compound, system, method, remark, result
amorphous In-Ga-Zn oxide (In:Ga:Zn = 3:1:1), "O atom (bonded to 2 In, 1 Ga and 1 Zn at 1.91 to 2.21 Å), defect-free, quenched sample 5", LAK on r2SCAN geometries, such values missed their lab check; a learned potential made the glass, ¹⁷O quadrupolar coupling constant C_Q 2.85 MHz
amorphous phase of In-Ga-Zn-O with 1:1:2 cation stoichiometry, "O atom (bonded to 2 In and 2 Zn; 3.22 Å from the defect) at an O vacancy (charge +2; the missing O was bonded to 2 In and 2 Zn; nearest metals Zn at 2.3 Å, In at 2.3 Å, In at 2.3 Å, Zn at 2.8 Å and Zn at 3.2 Å)", LAK on r2SCAN geometries, such values missed their lab check; a learned potential made the glass, ¹⁷O quadrupolar coupling constant C_Q 1.71 MHz
amorphous phase of In-Ga-Zn-O with 3:1:2 cation stoichiometry, "O atom (bonded to 1 In, 1 Ga and 1 Zn; 3.26 Å from the defect) at interstitial H (charge -1; as a hydroxyl; nearest metals Zn at 2.4 Å, Zn at 2.5 Å, Ga at 2.9 Å, Ga at 3.2 Å and In at 3.3 Å)", HSE06 on r2SCAN geometries, "such values missed their lab check; a learned potential made the glass; it may ionize in a larger cell; metals trap two of the electrons, and in HSE06 such forms are almost never as stable as charge +1; includes a lasting rearrangement of the glass", ¹⁷O quadrupolar coupling constant C_Q 5.20 MHz
amorphous phase of In-Ga-Zn-O with 2:1:3 cation stoichiometry, "O atom (bonded to 1 In, 1 Ga and 2 Zn; 2.99 Å from the defect) at an O vacancy (charge 0; the missing O was bonded to 1 In and 3 Zn; nearest metals In at 1.4 Å, Zn at 1.9 Å, Zn at 2.0 Å, Zn at 2.2 Å and Zn at 3.2 Å)", HSE06 on r2SCAN geometries, such values missed their lab check; a learned potential made the glass, ¹⁷O quadrupolar coupling constant C_Q -1.97 MHz
amorphous In-Zn-O with In:Zn = 2:1, "O atom (bonded to 2 In and 1 Zn; 3.30 Å from the defect) at interstitial H (charge +1; as a hydroxyl; nearest metals Zn at 2.4 Å, In at 2.6 Å, In at 2.7 Å, In at 2.7 Å and Zn at 3.0 Å)", HSE06 on r2SCAN geometries, "such values missed their lab check; a learned potential made the glass; includes a lasting rearrangement of the glass; the sign means little, as η is near 1", ¹⁷O quadrupolar coupling constant C_Q 4.30 MHz
amorphous Ga-Zn-O with Ga:Zn = 1:1, "O atom (bonded to 1 Ga and 2 Zn; 3.33 Å from the defect) at an O vacancy (charge 0; the missing O was bonded to 3 Ga; nearest metals Ga at 1.5 Å, Ga at 1.9 Å, Ga at 2.1 Å, Zn at 3.2 Å and Zn at 3.6 Å)", LAK on r2SCAN geometries, such values missed their lab check; a learned potential made the glass; includes a lasting rearrangement of the glass, ¹⁷O quadrupolar coupling constant C_Q 4.13 MHz
amorphous In-Zn oxide (In:Zn = 1:5), "O atom (bonded to 5 Zn at 2.02 to 2.16 Å), defect-free, quenched sample 5", r2SCAN with semicore states, such values missed their lab check; a learned potential made the glass, ¹⁷O quadrupolar coupling constant C_Q 2.26 MHz
non-crystalline In₂O₃, "O atom (bonded to 4 In; 3.36 Å from the defect) at interstitial H (charge -1; as H on metal; nearest metals In at 2.0 Å, In at 2.1 Å, In at 2.4 Å, In at 2.8 Å and In at 3.3 Å)", LAK on r2SCAN geometries, "such values missed their lab check; a learned potential made the glass; usually not the lowest form at this charge; the sign means little, as η is near 1", ¹⁷O quadrupolar coupling constant C_Q -1.27 MHz
amorphous phase of In-Ga-Zn-O with 1:2:1 cation stoichiometry, "O atom (bonded to 2 Ga and 1 Zn; 3.50 Å from the defect) at an O vacancy holding one H (charge -1; as H on metal; the missing O was bonded to 1 In, 1 Ga and 1 Zn; nearest metals Zn at 1.7 Å, Ga at 1.9 Å, In at 2.6 Å, Ga at 3.0 Å and Ga at 3.4 Å)", r2SCAN, "such values missed their lab check; a learned potential made the glass; it may ionize in a larger cell; metals trap two of the electrons, and in HSE06 such forms are almost never as stable as charge +1", ¹⁷O quadrupolar coupling constant C_Q 5.11 MHz; asymmetry parameter η of the electric field gradient tensor 0.56
amorphous phase of In-Ga-Zn-O with 2:1:1 cation stoichiometry, "O atom (bonded to 2 In and 2 Ga; to 1 In and 2 Ga without the defect; 2.59 Å from the defect) at an O vacancy with one H 2.3 Å away (charge -1; as H on metal; the missing O was bonded to 1 In and 2 Ga; the metals nearest to the vacant site are Ga at 1.7 Å, In at 1.7 Å, Ga at 2.2 Å, Zn at 3.2 Å and In at 3.2 Å)", LAK on r2SCAN geometries, "such values missed their lab check; a learned potential made the glass; it may ionize in a larger cell; metals trap two of the electrons, and in HSE06 such forms are almost never as stable as charge +1; the sign means little, as η is near 1", ¹⁷O quadrupolar coupling constant C_Q 2.66 MHz
amorphous phase of In-Ga-Zn-O with 5:1:6 cation stoichiometry, "O atom (neighbours Zn at 2.01 Å (which has 4 O), In at 2.09 Å (4 O), In at 2.24 Å (5 O), In at 2.30 Å (6 O); 2.6 Å from the defect) at an O vacancy holding one H (charge +1; as H on metal; the missing O was bonded to 3 In and 1 Zn; nearest metals Zn at 2.0 Å, In at 2.3 Å, In at 2.4 Å, In at 2.8 Å and In at 2.8 Å)", HSE06 on r2SCAN geometries, such values missed their lab check; a learned potential made the glass, ¹⁷O quadrupolar coupling constant C_Q 3.43 MHz; asymmetry parameter η of the electric field gradient tensor 0.73
amorphous Ga-Zn oxide (Ga:Zn = 1:2), "O atom (bonded to 2 Ga and 2 Zn; 3.10 Å from the defect) at interstitial H (charge -1; as a hydroxyl; nearest metals Zn at 2.5 Å, Zn at 2.6 Å, Ga at 2.7 Å, Zn at 2.7 Å and Ga at 2.7 Å)", HSE06 on r2SCAN geometries, "such values missed their lab check; a learned potential made the glass; metals trap two of the electrons, and in HSE06 such forms are almost never as stable as charge +1; includes a lasting rearrangement of the glass", ¹⁷O quadrupolar coupling constant C_Q 4.21 MHz
amorphous In-Ga-O with In:Ga = 2:1, "O atom (bonded to 2 In and 1 Ga at 1.92 to 2.13 Å) (the lower in coupling of 2 such), sample 3, generated by quenching, no defect introduced", r2SCAN with semicore states, such values missed their lab check; a learned potential made the glass, ¹⁷O quadrupolar coupling constant C_Q 4.72 MHz
amorphous phase of In-Ga-Zn-O with 1:4:1 cation stoichiometry, "O atom (bonded to 2 Ga and 1 Zn; 2.48 Å from the defect) at an O vacancy (charge +2; the missing O was bonded to 2 Ga and 1 Zn; nearest metals Ga at 1.6 Å, Ga at 2.4 Å, Zn at 2.7 Å, Ga at 3.0 Å and Ga at 3.5 Å)", LAK on r2SCAN geometries, such values missed their lab check; a learned potential made the glass; includes a lasting rearrangement of the glass, ¹⁷O quadrupolar coupling constant C_Q 6.07 MHz
amorphous phase of In-Ga-Zn-O with 3:2:1 cation stoichiometry, "O atom (bonded to 3 In and 1 Ga at 1.85 to 2.35 Å), sample 5, generated by quenching, no defect introduced", LAK on r2SCAN geometries, such values missed their lab check; a learned potential made the glass, ¹⁷O quadrupolar coupling constant C_Q -2.57 MHz
amorphous phase of In-Ga-Zn-O with 1:3:6 cation stoichiometry, "O atom (bonded to 1 Ga and 2 Zn at 1.85 to 2.03 Å), sample 8, generated by quenching, no defect introduced", LAK on r2SCAN geometries, such values missed their lab check; a learned potential made the glass, ¹⁷O quadrupolar coupling constant C_Q 5.31 MHz
non-crystalline Ga₂O₃, "O atom (bonded to 3 Ga; 3.43 Å from the defect) at an O vacancy (charge 0; the missing O was bonded to 3 Ga; nearest metals Ga at 1.4 Å, Ga at 1.5 Å, Ga at 2.8 Å, Ga at 3.2 Å and Ga at 3.3 Å)", LAK on r2SCAN geometries, such values missed their lab check; a learned potential made the glass, ¹⁷O quadrupolar coupling constant C_Q 5.27 MHz
amorphous In-Zn-O with In:Zn = 5:1, "O atom (bonded to 4 In; 3.03 Å from the defect) at interstitial H (charge +1; as a hydroxyl; nearest metals In at 2.6 Å, In at 2.6 Å, In at 2.6 Å, In at 2.8 Å and In at 3.4 Å)", LAK on r2SCAN geometries, "such values missed their lab check; a learned potential made the glass; the sign means little, as η is near 1", ¹⁷O quadrupolar coupling constant C_Q 1.05 MHz
non-crystalline InGaZnO₄, "O atom (bonded to 1 Ga and 3 Zn; 3.92 Å from the defect) at interstitial H (charge +1; as a hydroxyl; nearest metals Ga at 2.3 Å, In at 2.5 Å, Zn at 2.5 Å, In at 2.8 Å and In at 3.4 Å)", HSE06 on r2SCAN geometries, such values missed their lab check; a learned potential made the glass; includes a lasting rearrangement of the glass, ¹⁷O quadrupolar coupling constant C_Q -2.80 MHz
amorphous Ga-Zn-O with Ga:Zn = 2:1, "O atom (bonded to 1 Ga and 2 Zn; 2.82 Å from the defect) (the lower in coupling of 2 such) at an O vacancy holding two H (charge 0; as two H on metals; the missing O was bonded to 2 Ga and 1 Zn; nearest metals Ga at 2.0 Å, Zn at 2.0 Å, Ga at 2.3 Å, Ga at 3.2 Å and Ga at 3.2 Å)", LAK on r2SCAN geometries, such values missed their lab check; a learned potential made the glass, ¹⁷O quadrupolar coupling constant C_Q 4.83 MHz
amorphous In-Ga-Zn oxide (In:Ga:Zn = 4:1:1), "O atom (bonded to 4 In; to 3 In without the defect; 2.55 Å from the defect) at interstitial H (charge -1; as a hydroxyl; nearest metals Zn at 2.3 Å, In at 2.6 Å, In at 2.6 Å, Zn at 2.9 Å and In at 3.0 Å)", HSE06 on r2SCAN geometries, "such values missed their lab check; a learned potential made the glass; it may ionize in a larger cell; metals trap two of the electrons, and in HSE06 such forms are almost never as stable as charge +1", ¹⁷O quadrupolar coupling constant C_Q 3.04 MHz
amorphous phase of In-Ga-Zn-O with 1:3:2 cation stoichiometry, "O atom (bonded to 2 Ga and 1 Zn; 2.97 Å from the defect) at interstitial H (charge -1; as a hydroxyl; nearest metals Ga at 2.4 Å, Ga at 2.7 Å, Ga at 2.7 Å, Zn at 2.7 Å and Zn at 2.7 Å)", r2SCAN, "such values missed their lab check; a learned potential made the glass; metals trap two of the electrons, and in HSE06 such forms are almost never as stable as charge +1; includes a lasting rearrangement of the glass", ¹⁷O quadrupolar coupling constant C_Q 5.40 MHz; asymmetry parameter η of the electric field gradient tensor 0.48
amorphous phase of In-Ga-Zn-O with 2:3:1 cation stoichiometry, "O atom (bonded to 1 In, 1 Ga and 2 Zn; 3.45 Å from the defect) at an O vacancy with one H 4.2 Å away (charge -1; as H on metal; the missing O was bonded to 2 In and 2 Ga; the metals nearest to the vacant site are In at 1.6 Å, Zn at 1.8 Å, Ga at 1.9 Å, Ga at 3.1 Å and Ga at 3.6 Å)", HSE06 on r2SCAN geometries, "such values missed their lab check; a learned potential made the glass; it may ionize in a larger cell; metals trap two of the electrons, and in HSE06 such forms are almost never as stable as charge +1", ¹⁷O quadrupolar coupling constant C_Q 2.93 MHz
amorphous In-Ga-O with In:Ga = 1:1, "O atom (bonded to 3 In at 2.15 Å), sample 6, generated by quenching, no defect introduced", r2SCAN with semicore states, such values missed their lab check; a learned potential made the glass, ¹⁷O quadrupolar coupling constant C_Q 2.64 MHz
amorphous In-Zn-O with In:Zn = 1:3, "O atom (bonded to 1 In and 3 Zn; 2.73 Å from the defect) at two interstitial H from a split H2 (charge 0; as one H on metal and a hydroxyl; the metals nearest to either H are Zn at 1.6 Å, Zn at 1.7 Å, Zn at 2.5 Å, Zn at 2.5 Å and In at 2.7 Å)", r2SCAN, such values missed their lab check; a learned potential made the glass; includes a lasting rearrangement of the glass, ¹⁷O quadrupolar coupling constant C_Q -1.07 MHz; asymmetry parameter η of the electric field gradient tensor 0.70
amorphous In-Zn-O with In:Zn = 1:2, "O atom (bonded to 1 In and 3 Zn; 3.99 Å from the defect) at interstitial H (charge -1; as H on metal; nearest metals Zn at 1.6 Å, In at 1.9 Å, Zn at 2.1 Å, Zn at 2.6 Å and Zn at 3.2 Å)", r2SCAN, such values missed their lab check; a learned potential made the glass; usually not the lowest form at this charge, ¹⁷O quadrupolar coupling constant C_Q -2.20 MHz; asymmetry parameter η of the electric field gradient tensor 0.69
amorphous In-Ga-O with In:Ga = 1:2, "O atom (bonded to 2 In and 1 Ga at 1.85 to 2.16 Å), sample 6, generated by quenching, no defect introduced", LAK on r2SCAN geometries, such values missed their lab check; a learned potential made the glass, ¹⁷O quadrupolar coupling constant C_Q 4.73 MHz
amorphous In-Zn-O with In:Zn = 1:1, "O atom (bonded to 1 In and 3 Zn; 3.13 Å from the defect) at an O vacancy (charge 0; the missing O was bonded to 4 In; nearest metals In at 1.4 Å, In at 2.0 Å, In at 2.4 Å, In at 2.5 Å and Zn at 3.3 Å)", r2SCAN, such values missed their lab check; a learned potential made the glass, ¹⁷O quadrupolar coupling constant C_Q -1.52 MHz; asymmetry parameter η of the electric field gradient tensor 0.24
amorphous Ga-Zn-O with Ga:Zn = 1:5, "O atom (neighbours Zn at 1.83 Å (which has 4 O), Zn at 1.86 Å (4 O), Zn at 1.91 Å (4 O); 2.74 Å from the defect) at an O vacancy (charge +2; the missing O was bonded to 1 Ga and 2 Zn; nearest metals Ga at 2.4 Å, Zn at 2.7 Å, Zn at 2.7 Å, Zn at 2.7 Å and Zn at 2.8 Å)", r2SCAN, such values missed their lab check; a learned potential made the glass, ¹⁷O quadrupolar coupling constant C_Q 3.23 MHz; asymmetry parameter η of the electric field gradient tensor 0.62
amorphous In-Ga-Zn oxide (In:Ga:Zn = 10:1:1), "O atom (bonded to 4 In; 3.76 Å from the defect) at interstitial H (charge -1; as a hydroxyl; nearest metals In at 2.5 Å, In at 2.7 Å, In at 2.8 Å, Ga at 2.8 Å and Ga at 2.9 Å)", LAK on r2SCAN geometries, "such values missed their lab check; a learned potential made the glass; it may ionize in a larger cell; metals trap two of the electrons, and in HSE06 such forms are almost never as stable as charge +1", ¹⁷O quadrupolar coupling constant C_Q -1.16 MHz
amorphous phase of In-Ga-Zn-O with 2:1:2 cation stoichiometry, "O atom (neighbours Ga at 1.84 Å (which has 4 O), Zn at 1.87 Å (3 O), Zn at 1.91 Å (4 O); 3.33 Å from the defect) at an O vacancy (charge 0; the missing O was bonded to 2 In and 1 Zn; nearest metals In at 1.9 Å, Zn at 2.3 Å, Zn at 2.6 Å, In at 2.7 Å and Zn at 3.2 Å)", LAK on r2SCAN geometries, such values missed their lab check; a learned potential made the glass; it may ionize in a larger cell, ¹⁷O quadrupolar coupling constant C_Q 4.22 MHz; asymmetry parameter η of the electric field gradient tensor 0.52
amorphous phase of In-Ga-Zn-O with 1:1:4 cation stoichiometry, "O atom (bonded to 4 Zn; to 3 Zn without the defect; 3.49 Å from the defect) at interstitial H (charge -1; as a hydroxyl; nearest metals Zn at 2.5 Å, Zn at 2.7 Å, Zn at 2.8 Å, Zn at 2.8 Å and Ga at 3.0 Å)", LAK on r2SCAN geometries, "such values missed their lab check; a learned potential made the glass; metals trap two of the electrons, and in HSE06 such forms are almost never as stable as charge +1", ¹⁷O quadrupolar coupling constant C_Q -1.15 MHz